| formula | space group | case | functional | remark | result |
|---|---|---|---|---|---|
| gaseous SiOFBr | - | name: bromofluorooxosilicon | ωB97M-V//ωB97X-D3(BJ) | - | contribution of silicon 3s atomic orbitals to the molecular orbital holding the excess electron in the relaxed anion 30 %; contribution of silicon 3p atomic orbitals to the molecular orbital holding the excess electron in the relaxed anion 23 %; contribution of oxygen 2p atomic orbitals to the molecular orbital holding the excess electron in the relaxed anion 19 %; contribution of bromine 4p atomic orbitals to the molecular orbital holding the excess electron in the relaxed anion 15 %; contribution of fluorine 2p atomic orbitals to the molecular orbital holding the excess electron in the relaxed anion 5 %; fraction of the excess-electron orbital not spanned by the occupied free-atom shells at the anion equilibrium geometry 9 % |
| Nb1 Rh1 | Pmma | (110) single crystal, in-plane transport perpendicular to [001], fully diffuse surface scattering (p = 0) | PBEsol + a Boltzmann size-effect model | not checked against measurements; its bulk resistivity comes from a calculation that missed its lab check; the lattice has imaginary phonons at 295 K in one or more functionals | electrical resistivity at T = 295 K for a square cross-section interconnect line with 5 nm width 71.4 μΩ-cm; electrical resistivity at T = 295 K for a square cross-section interconnect line with 10 nm width 59.5 μΩ-cm; electrical resistivity at T = 295 K for a square cross-section interconnect line with 20 nm width 53.7 μΩ-cm |
| rock salt TiN | - | DFT-r2SCAN optimised crystal structure | HSE06 | - | mean Fermi velocity v_F 9.33 ×10⁵ m/s |
| dissociation of adsorbed BBB into adsorbed B2 and B on Rh(211) | - | - | optB88-vdW//rev-vdW-DF2 | the same calculation in rev-vdW-DF2 missed its lab check; the surface itself rearranges; the saddle has no imaginary mode on a rigid slab | activation barrier relative to the adsorbed reactant 0.30 eV |
| zinc blende GaAs | F-43m | (Si_Ga–Va_As) defect complex, total magnetic moment 1 μB for q = +1 and 0 μB for q = 0 | DD-r2SCAN | one charge is never the lowest (negative U); from an extrapolated curve; such barriers missed their lab check, and real ones can be far lower | classical electron-capture energy barrier from the crossing of the configuration-coordinate curves, initial charge +1 0.29 eV; classical barrier for hole capture at charge state 0 (configuration-coordinate diagram) 0.01 eV |
| monoclinic HfO2 | P2_1/c | point defect B_i, total spin moment of 1 μB in the -2 charge state and 0 μB in the -3 charge state, with a metastable structure in the -3 charge state | r2SCAN | one charge is never the lowest (negative U); such barriers missed their lab check, and real ones can be far lower | classical electron-capture energy barrier from the crossing of the configuration-coordinate curves, initial charge -2 0.05 eV; Marcus barrier for electron capture in charge state -2 0.05 eV |
| IrSi | Pnma | N trapped at a vacancy of Si, N next to 4 Ir, host Ir displaced off the lattice sites, including the vacancy's formation, N taken from N2 gas, removed Si referred to the pure element | PBEsol on rescaled r2SCAN geometries | not checked against measurements | dissolution energy neglecting zero-point vibrations 4.14 eV; solution energy including r2SCAN zero-point energy 4.17 eV |
| a-SiO2 surface, OH coverage 4.1 nm⁻² | - | etch step (*O)3Si(OH) + HF(g) → (*O)3SiF + H2O(g) (HF replacing OH, with a neighbouring group of the surface as the proton's relay), one Si at the site coordinated before the step to O at 1.60, 1.63, 1.64 and 1.64 Å, 1.45 nm² simulation cell | transition-state theory on ωB97M-V//r2SCAN+rVV10 with a CCSD(T) cluster correction | r2SCAN+rVV10 missed its lab check on barriers; one patch of a glass that a learned potential made; one site of one small amorphous model; the surface is metastable, as it has a lower form | log10 of the reaction rate per free site (s⁻¹) from the gas at 1 Torr and 25 °C -17.2; log10 of the reaction rate per free site (s⁻¹) from the gas at 1 Torr and 250 °C -9.2; log10 of the reaction rate per free site (s⁻¹) from the gas at 1 Torr and 600 °C -5.0; log10 of the rate constant (s⁻¹) from the adsorbed state at 25 °C -15.3; log10 of the rate constant (s⁻¹) from the adsorbed state at 250 °C -3.7; log10 of the rate constant (s⁻¹) from the adsorbed state at 600 °C 2.4 |
| B3-type Al0.75Sc0.25N:Ge with cation-site occupancies of 18.8% Ge and 6.25% compensating vacancies | - | fully relaxed Al24Sc12Ge9N48 supercell, one special quasi-random structure | r2SCAN+rVV10 | not checked against measurements | unit-cell dimension a 4.489 Å |
| bare Ru(0001) | - | reaction MoCl5 → MoCl4* + Cl* at a full inhibitor layer of 3-hexyne (bound by hexyne → C6H9* + ½ H2; 3.2 per nm²), 1.57 nm² cell, gas at 10 Pa | transition-state theory on optB88-vdW//r2SCAN+rVV10 | not checked against measurements; a product has no bond to the surface, and might desorb; an unconfirmed saddle; each molecule is taken to wait as the bound ion; with estimated vibrations | log10 of the reverse rate constant in s⁻¹ at 400 °C 6.7 |
| polar orthorhombic (Pca21) ZrO2 with Y on 6.25% of the cation sites, compensating vacancies on 1.56% of the O sites and uncompensated vacancies on 1.56% of the O sites | - | stress-free, one quasi-random Zr30Y2O62 cell, lowest unconstrained path found for polarization reversal in 32 formula units | HSE06 on r2SCAN+rVV10 geometries | not checked against measurements; a path that begins at a vacancy wasn't tried | activation barrier for ferroelectric switching 33.3 meV per formula unit |
| amorphous indium gallium zinc oxide with an atomic ratio of In:Ga:Zn = 1:3:2 | - | O atom (bonded to 2 Ga and 2 Zn; 3.54 Å from the defect) at an O vacancy holding one H (charge +1; as H on metal; the missing O was bonded to 3 Ga; nearest metals Ga at 1.7 Å, Ga at 1.9 Å, Ga at 2.0 Å, Zn at 3.5 Å and Zn at 3.5 Å) | LAK on r2SCAN geometries | such values missed their lab check; a learned potential made the glass; the sign means little, as η is near 1 | ¹⁷O quadrupolar coupling constant C_Q -3.11 MHz |
| 180° wall between polar domains on the (10-10) plane of wurtzite Al0.926Sc0.037B0.037N | - | zigzag IDB*, single disorder realization, 216 sites | r2SCAN+rVV10 | not checked against measurements | domain wall energy 242 mJ/m²; mean DW migration barrier, planar wall, per step 522 mJ/m² |
| a single Ru adatom on Mo(110), with half a layer of O in threefold hollows (2×1) | - | including any reaction with the surface | RPBE | the same calculation in r2SCAN+rVV10 missed its lab check; it reacts with the surface, and a lower structure may well be missing | E_bind vs. free atom (> 0 if bound) 4.15 eV |
| Ti2AlC MAX phase | - | DFT-r2SCAN optimised crystal structure | LAK | - | mean Fermi velocity v_F 5.54 ×10⁵ m/s |
| gas-phase ion-pair formation e⁻ + InMe2(OtBu) → InMe2⁺ + OtBu⁻ + e⁻ | - | - | ωB97M-V//ωB97X-D3(BJ) | not checked against measurements | thermochemical threshold at 0 K 7.52 eV |